Calculated properties

Se substituting for Te (3-fold site) in SnSb2S2Te2 [R3m] (1 in 8) was studied in PW91 (remark: doubtful: it includes the strain energy of another functional's geometry), where its ΔE_sub equals -0.1 eV.

Within DFT (LDA), a neutral Te vacancy in WMoSe3Te [P3m1] (24-atom cell, from the pure elements) (remark: doubtful: it includes the strain energy of another functional's geometry) is found to have a formation energy E_f of 2.4 eV.

Al5 In1 O12 Sc2 [R3] was studied in MACE-MPA-0 (machine-learned potential), where its modulus of rigidity (Hill average) equals 101.8 GPa, its aggregate Young's modulus Y (VRH) equals 258.5 GPa, its c11 equals 370.6 GPa, its c12 equals 159.0 GPa, its c13 equals 95.56 GPa and its c33 equals 276.8 GPa.

Within DFT (r2SCAN), an Oᵢ× center in Au5 Ca1 [F4̄3m] (supercell size: 24 atoms, chemical potential limit: Ca-rich) is found to have a formation energy E_f of -0.5 eV.

Ge1 O8 Si2 Sn1 [P1̄] was studied in SevenNet-0 (machine-learned potential), where its K0 equals 225 GPa.

A (110)-oriented surface of Al1 Nb1 Ru2 [P4/mmm] (8.8 Å thick film) was studied in PW91, where its calculated electronic band gap equals 0.0 eV.

Within DFT-PBE, a (112̄0)-oriented surface of Ag1 Cl2 Cu1 [P3m1] (7.9 Å thick film) is found to have an average nearest-neighbor distance ⟨dNN⟩ of 2.334 Å, a film thickness (nucleus to nucleus) of 6.202 Å and a shortest interatomic contact of 2.223 Å.

Within optB88-vdW, the (110) surface of SrPd2BiP [I4mm] (4.4 Å film) is found to have a vacuum work function of 3.8 eV.

Vanadium replacing molybdenum (site 2 of 2) in Mo1 N1 [P6₃/mmc] (on 1 of 16 sublattice sites) was studied in DFT (LDA), where its lattice parameter a equals 2.816 Å, its lattice parameter c equals 11.20 Å, its doped-site bond distance d_avg, averaged over the 6 nearest neighbours equals 2.138 Å and its relative change in volume per atom equals -0.813 %.

A Fᵢ× center in Al1 N4 Y3 [P4̄3m] (32-atom supercell, referenced to the pure elements) was studied in DFT-PBE (remark: doubtful: it includes the strain energy of another functional's geometry), where its formation energy E_f equals -4.1 eV.

Within r2SCAN+D3(BJ), a (112̄0)-oriented surface of Al2 C1 S1 [R3m] (13.8 Å thick film) is found to have an ionisation energy of 4.9 eV.

The (001) surface of Ta2WSi6 [C222] (13.0 Å film) was studied in DFT (r2SCAN), where its near-Fermi-level density of states (DOS, window half-width ≈ 0.2 eV) equals 0.545 states/eV per atom.

Within TPSS, an Oᵢ× center in As2 Ca1 Hf1 [R3̄m] (biaxial ε∥ = -0.5% in (0001) ({111} in cubic indices), 28 atoms/cell, μi from the pure elements) (remark: doubtful: it includes the strain energy of another functional's geometry) is found to have a formation energy E_f of -1.7 eV.

Measurements on bulk GaN (zincblende, F-43m) find a band gap of 3.3 eV (0 K, direct). Within DFT (r2SCAN), a (110)-oriented surface of zincblende GaN (11.3 Å thick film) is found to have a calculated smallest direct gap of 1.967 eV.

Within DFT-PBE, a (100)-oriented surface of Ni1 Si1 Ti1 [P4/nmm] (9.0 Å thick film) is found to have a specific surface energy of 2.4 J/m^2.

An isolated sheet of I2 Te2 Th1 [C2/m] (1-layer) was studied in rVV10, where its cleavage energy Ecl equals 0.3 J/m^2.

Within DFT-PBE, a (112̄0)-oriented surface of Hf1 N2 Ta1 [P6̄m2] (6.1 Å thick film) is found to have an average nearest-neighbor distance ⟨dNN⟩ of 2.095 Å, a film thickness (nucleus to nucleus) of 4.521 Å and a shortest interatomic contact of 2.004 Å.

An isolated sheet of Nb1 Te4 W1 [Cm] (3-layer) was studied in vdW-DF-C09, where its calculated electronic band gap equals 0.0 eV.

Within DFT-PBEsol, Nb1 Si4 Ti1 [F222] is found to have a near-Fermi-level density of states (DOS, window half-width ≈ 0.4 eV) of 0.280 states/eV per atom.

Within DFT-PBEsol, a (110)-oriented surface of Ag (13.2 Å thick film) is found to have a near-Fermi-level density of states (DOS, window half-width ≈ 0.2 eV) of 0.280 states/eV per atom.

A (100)-oriented surface of Al1 Ga2 Sb3 [Imm2] (6.5 Å thick film) was studied in rVV10, where its CBM depth below vacuum equals 4.7 eV.

When SiO2 (amorphous) is measured, the ionisation energy is 9.4 eV. The (001) surface of stishovite (SiO2) [P42/mnm] (8.1 Å film) was studied in DFT-PBE, where its ionisation energy equals 6.8 eV.

Within DFT-PBE, Sb substituting for Mg in SrMg2As2 [P-3m1] (under -3% of biaxial strain in the (0001) plane (on the ordered crystal's own axes), 1 in 12) is found to have a calculated max. energy gap near EF of 0.294 eV.

A sheet of Zr2SeS3 was studied in DFT-PBE, where its ionisation energy equals 6.2 eV.

Within r2SCAN+D3(BJ), a neutral Se-on-Mo antisite in WMoSe4 [P-3m1] (36-atom cell, from the pure elements) (remark: doubtful) is found to have a formation energy E_f of 5.3 eV.

A (112̄0)-oriented surface of S1 Te1 Zn2 [R3m] (4.1 Å thick film) was studied in HSE06@PBE, where its calculated smallest direct gap equals 3.524 eV.

A (0001)-oriented surface of hcp Rh (17.5 Å thick film) was studied in PET-OMat-S (machine-learned potential), where its specific surface energy equals 2.0 J/m^2.

The (010) surface of monoclinic Cu2GeS3 [Cc] (11.2 Å film) was studied in PET-OMat-S (machine-learned potential), where its specific surface energy equals 0.4 J/m^2.

Within DFT-PBEsol, Mn2S3O [Pmn21] (remark: not the ground state) is found to have a calculated electronic band gap of 0.0 eV.

Within r2SCAN+D3(BJ), a Sb_Zr center in Hf1 O4 Zr1 [C2/m] (doped with 16.7% antimony) is found to have a M_tot per cell of 1 Bohr magnetons and a largest atomic spin magnetic moment of 0.158 Bohr magnetons.

Within SevenNet-0 (machine-learned potential), an Al_Ge center (site 3 of 4) in C3 Ge4 Si3 [Cm] (on 1 of 12 sublattice sites) (remark: doubtful: it relaxed to a cell whose proportions differ from the given one's by over 8%) is found to have a ΔE_sub of -2.3 eV.

Within DFT-PBE, an isolated sheet of Pt1 S4 Sn1 [C2/m] (2-layer) is found to have a CBM depth below vacuum of 4.8 eV.